First-principles data

A surface Ru atom (bonded to 6 Al and 4 Ru, and to O of the adsorbate; 0.1 Å above the adsorbate-free surface's top heavy atom) beside intact adsorbed SiMe3(OH) on bare RuAl(110) (coverage 1.00 per nm²) was studied in r2SCAN+rVV10, where its minimum bond distance r_min(Ru–Al) equals 2.58 Å, its longest Ru–Al bond length equals 2.63 Å, its shortest Ru-Ru bond distance equals 2.99 Å, its maximum Ru–Ru bond length equals 3.04 Å and its Ru–O(ads) bond length equals 2.27 Å.